- CaCdMg2S4 (space group Cm, monoclinic): DFT (LDA) calculated bandgap energy 2.57 eV